According to HSE, a vacant In site in In$_{3}$GaO$_{6}$ (space group R$\bar{3}$) has a transition level above valence band (+1/0) of 1.28 eV and a transition level below conduction band (+1/0) of 1.72 eV.

According to HSE, a vacant Si site in InSiTe$_{3}$ (space group P$\bar{3}$1m) (remark: further charges may be stable) has a transition level above valence band (+2/+1) of 0.74 eV, a transition level below conduction band (+2/+1) of 0.21 eV, a transition level above valence band (+1/-2) of 0.76 eV and a transition level below conduction band (+1/-2) of 0.19 eV.